## α-lanthanum metaborate
DFT-HSE06 results
calculated largest energy gap near the Fermi level: 7.373 eV
calculated gap between the highest occupied and lowest unoccupied levels: 7.373 eV